First-principles data

* amorphous In-Ga-Zn oxide (In:Ga:Zn = 2:2:1), O atom (neighbours Ga at 1.87 Å (which has 4 O), Ga at 1.87 Å (5 O), Ga at 1.90 Å (5 O)), defect-free, quenched sample 2: HSE06 ΔSCF on r²SCAN geometries (remark: not checked against measurements; a learned potential made the glass) XPS chemical shift ΔE_b of the O 1s level relative to its mean in the defect-free film 0.93 eV